DFT results

formula; symmetry; theory; remark; ΔE_mix vs. P4mm KNaMg2Bi2 and P4mm CsNaMg2Bi2 [meV/atom]
CsKNa2Mg4Bi4; I4mm; DFT-LDA; doubtful: it includes the strain energy of another functional's geometry; 9.619